Calculated properties

orthorhombic Hf0.5Zr0.5O2 thin film between (111)-oriented TiN electrodes, with 5.6 additional oxygen atoms per square nanometer, Ti atom (bonded to 5 N at 2.04 to 2.14 Å; 2.2 Å from the defect's centre; 2.3 Å into the electrode from the electrode's outer plane that the polarization points towards) at an N vacancy (3.5 Å into the electrode from the electrode's outer plane that the polarization points towards) in a stack by PBEsol ΔSCF on r2SCAN geometries (remark: atoms' shifts narrowly missed their lab check; one small model of the interface; the oxide has a head-to-head domain wall) → Ti 2p CLS vs. the same atom with the defect absent -0.27 eV, initial-state part of the defect-induced Ti 2p BE shift (same atom, with vs. without the defect) -0.32 eV, ΔE_B^final(Ti 2p), screening term only, vs. the same atom without the defect 0.05 eV
bare Ti(0001), ordered monolayer of the carboxylic acid C9H18O2 (R-COOH → RCOO* + ½ H2, R = octyl) by optB88-vdW on rev-vdW-DF2 geometries (remark: this kind of calculation missed its lab check; r2SCAN+rVV10's magnetism here may be an artefact; at one density or more, a carboxylate has bent over, and binds through its carbon too; at one density or more, without spin, though the layer may be magnetic) → SAM packing density with the lowest energy per adsorbate (3.85 vs 4.49 vs 5.39) 4.49 molecules/nm²
the aqueous equilibrium [Ce(H2O)8]³⁺ + C6H5O7³⁻ ⇌ [Ce(C6H5O7)(H2O)6] + 2 H2O, ligand, in any protonation state: citrate by ωB97M-V/SMD//B3LYP-D4 with 12 explicit outer waters (remark: this method missed its lab check; the method's mean absolute error on like measurements is 2.5 log units) → lg K for complex formation at 25 °C 10.8, Δ_rG° at 25 °C -61.6 kJ mol⁻¹
amorphous ternary oxide containing indium and gallium in a mole ratio of 2 to 1, O atom (bonded to 1 In and 2 Ga; 3.01 Å from the defect) at interstitial H (charge +1; as a hydroxyl; nearest metals In at 2.5 Å, In at 2.6 Å, Ga at 2.6 Å, In at 3.0 Å and In at 3.3 Å) by r2SCAN (remark: not checked against measurements; a learned potential made the glass; without the cell's charged background, about 0.2 eV higher per unit of positive charge; with the core hole its sign may differ) → O 1s binding energy shift in the initial-state approximation, relative to the O mean in the pristine film -0.41 eV, defect-induced initial-state shift in the O 1s binding energy of the same atom -0.03 eV
SiI* + H* → HI* + Si* on an Co/Si-terminated CoSi2(110) slab by harmonic transition-state theory on optB88-vdW//rev-vdW-DF2 (remark: the same calculation in rev-vdW-DF2 missed its lab check on barriers; only an estimate, as no saddle converged) → base-10 logarithm of the per-site forward rate constant in s⁻¹ at 200 °C and unit coverages -3.1, base-10 logarithm of the per-site forward rate constant in s⁻¹ at 300 °C and unit coverages -0.2, base-10 logarithm of the per-site forward rate constant in s⁻¹ at 400 °C and unit coverages 1.8, base-10 logarithm of the per-site reverse rate constant in s⁻¹ at 300 °C and unit coverages 9.0
hydroxylated α-phase Al2O3(0001) at 15.3 bridging OH per nm², reaction O-H* + SiH3Cl → O-SiH3* + HCl (first ligand exchange), 1.37 nm² surface cell by HSE06-D3(BJ)//r2SCAN+rVV10 (remark: not checked against measurements) → reactant adsorption energy (negative if bound) -0.54 eV, reaction energy from separated reactants to separated products -0.09 eV, energy of the separated products relative to the separated reactants for the best site identified -0.29 eV
the reactant complex of the gas-phase ligand exchange IrF6 + Ga(CH3)3 → Ir(CH3)F5 + Ga(CH3)2F, quartet by ωB97X-D3(BJ) → Ga-F bond distance (bond that forms during the reaction) 1.95 Å, Mayer bond order (MBO) of the Ga–F bond created during the reaction 0.46
fully OH-covered Si-face 4H-SiC(0001) surface (one OH on each surface Si), band of the Si-O stretch of OH bonded to Si (the higher in wavenumber of 2 such; one mode per cell) at the reacting site before the step O-H* + HfCl4 → O-HfCl3* + HCl, 1.0 nm² supercell by PBEsol (remark: not checked against measurements; an idealized termination) → IR band intensity per simulation cell (electric field along the surface normal) 300 km/mol
isolated PH2(NiPr2)⁺ dissociating to PH2 and NiPr2⁺ in a rearranged form by ωB97M-V//ωB97X-D3(BJ) (remark: not checked against measurements; the ion is at best metastable) → energy of dissociation at 0 K -0.09 eV
Zn2SnO4 (P4122) doped with 3.1×10^21 cm^-3 Cl on O sites (6.25% substitution), periodic array of neutral dopants, site beside 3 Zn and 1 Sn, at the undoped r2SCAN lattice by r2SCAN (remark: the same calculation in HSE06 missed its lab check) → relative shift in the optical (conductivity) effective mass caused by the spin–orbit interaction (undoped host, rigid-band model, matched electron concentration) 0.0 %
Hf_Si point defect near the interface of SiO2 on Si3N4, a-SiO2 side, 1.3 Å from interface 2, local coordination 1 N + 3 O by TASK (remark: one site in one model; shallow levels aren't counted) → equilibrium charge state over the entire bandgap of amorphous Si3N4 0.00 e
a-InGaZnO (In:Ga:Zn = 5:1:6), O atom (bonded to 3 In; to 4 In without the defect; 2.75 Å from the defect) at an O vacancy with one H 2.7 Å away (charge -1; as H on metal; the missing O was bonded to 1 In, 1 Ga and 1 Zn; the metals nearest to the vacant site are Ga at 1.6 Å, Zn at 1.7 Å, In at 2.3 Å, Zn at 3.2 Å and Zn at 3.7 Å) by HSE06 on r2SCAN geometries (remark: such values missed their lab check; a learned potential made the glass; it may ionize in a larger cell; metals trap two of the electrons, and in HSE06 such forms are almost never as stable as charge +1) → C_Q(¹⁷O) 5.55 MHz
sphalerite-type CdTe, H_Te by DD-RSH-CAM (remark: this method missed its lab check) → maximum stable charge state, q_max 1 e, lowest stable charge state -1 e
initially bare GaAs(110), after adsorbing 13.3 O per nm², 1.35 nm² cell by HSE06//r2SCAN+rVV10 (remark: a rebuilt layer, which a real surface needn't reach; r2SCAN+rVV10 missed its lab check on level shifts) → change in vacuum level on surface modification, aligned to the potential in the slab interior 0.43 eV
ordered Hf0.5Zr0.5O2 (P21), Pd_i, atomically ordered alloy by r2SCAN → nearest-neighbour Pd–Zr distance, charge state -4 2.34 Å
OH-terminated Si(111), recoil ejection of Si from the surface, single MD trajectory, 13.62 eV outward normal recoil of Si (4 Si-Si surface bonds, depth 2.92 Å below the top atom), cell area 1.15 nm², 0 K by r2SCAN molecular dynamics → atomic-sphere magnetic moment of the Si at t = 5.67 fs 0.00 μB, atomic-sphere magnetic moment of the Si at t = 11.76 fs 0.00 μB, atomic-sphere magnetic moment of the Si at t = 17.34 fs 0.00 μB, atomic-sphere magnetic moment of the Si at t = 25 fs 0.00 μB, atomic-sphere magnetic moment of the Si at t = 33.74 fs 0.05 μB, atomic-sphere magnetic moment of the Si at t = 42.36 fs 0.05 μB
the reaction Al(C2H5)3* → Al(C2H5)2* + C2H5* on Al/Rh-terminated RhAl(110) precovered with 15.8 Rh per nm², 1.01 nm² cell by optB88-vdW//rev-vdW-DF2 (remark: the same calculation in rev-vdW-DF2 missed its lab check on clean surfaces' barriers) → transition-state level on the energy profile, with the gas-phase reactant as zero -3.01 eV, transition-state destabilisation relative to the clean surface, both energies referenced to the gas (positive = less stable) -1.58 eV
amorphous Ga-Zn oxide (Ga:Zn = 2:1), Ga atom (bonded to 4 O; to 5 O without the defect; 3.35 Å from the defect) at interstitial H (charge +1; as a hydroxyl; nearest metals Ga at 2.3 Å, Ga at 2.4 Å, Ga at 2.6 Å, Ga at 3.3 Å and Ga at 3.3 Å) by r2SCAN (remark: not checked against measurements; a learned potential made the glass; without the cell's charged background, about 0.2 eV higher per unit of positive charge; with the core hole its sign may differ) → Ga 1s binding energy shift in the initial-state approximation, relative to the Ga mean in the pristine film -0.09 eV, defect-induced initial-state shift in the Ga 1s binding energy of the same atom 0.09 eV
hydroxyl-terminated hexagonal La2O3(0001) with a surface OH density of 10.0 nm⁻², reaction OH* + aniline → NHPh* + H2O (surface group's replacement), surface cell area 1.20 nm² by r2SCAN+rVV10 (remark: a more strongly bound state lies off this path; the saddle covers only part of the step; the saddle may be that of another motion) → ZPE correction to the activation barrier, relative to the adsorbed state -0.08 eV
bare Cu(111), surface Cu atom (bonded to 9 Cu, and to Al of the adsorbate; 0.1 Å below the adsorbate-free surface's top heavy atom) beside intact adsorbed Al(OMe)3, coverage 1.14 per nm² by r2SCAN on r2SCAN+rVV10 geometries → ground-state partial charge on Cu from Bader analysis -0.47 e, net Bader charge of the core-ionized copper atom, core-hole charge included -0.03 e
WSi2 (I4/mmm), Ir migration by the vacancy mechanism, starting from Ir on Si's site and a vacancy of Si, whose lowest pair has Ir moved to W's site by optB86b-vdW on r2SCAN geometries (remark: not checked against measurements; may not be converged with the cell's size; the host rearranges differently round the pair and the lone vacancy) → solute–vacancy binding energy (positive = attractive) 0.72 eV
cubic ordered In0.25Al0.75P (P-43m), Zr_In, ordered structure, atoms exchanged with the bulk elements by rev-vdW-DF2 with HSE06 band edges (remark: not checked against measurements) → ΔH_f (E_F = E_VBM + E_g/2) -0.09 eV, ground-state defect charge for E_F − E_V = E_g/2 1 e
the reaction SiICH3* → SiCH3* + I* on Si-terminated HfSi(210) (axes b < c < a) by harmonic transition-state theory on r2SCAN+rVV10//rev-vdW-DF2 (remark: the same calculation in rev-vdW-DF2 missed its lab check on barriers) → log10 k_f(200 °C) in s⁻¹ 10.7, log10 k_f(300 °C) in s⁻¹ 11.0, log10 k_f(400 °C) in s⁻¹ 11.3, base-10 logarithm of the per-site reverse rate constant in s⁻¹ at 300 °C and unit coverages 11.6
Zn-doped Σ9 (114)[1-10] symmetric tilt grain boundary of fcc Rh, ground-state solute position, one solute per 1.23 nm² of boundary by r2SCAN → d_min(Zn-Rh) at the Zn solute 2.67 Å, Zn solute charge from Bader analysis 0.54 e, Voronoi volume of the Zn solute 15.3 Å³